Simulation summary

Q: What does r2SCAN meta-GGA give for substitutional Bi on the Ta site (Bi<sub>Ta</sub>) (3-fold site) in N3 Nb1 Ta2 in P-6, #174 (substituted fraction x = 1/12) (remark: doubtful: two programs disagree under PBEsol)?
A: The substitution energy E<sub>sub</sub> is 5.77 eV.

Q: What does HSE06 hybrid DFT give for S substituting for Te in GaSiTe4 in I-4 (1 in 20) (remark: doubtful: it includes the strain energy of another functional's geometry)?
A: The substitution energy E<sub>sub</sub> is -1.01 eV.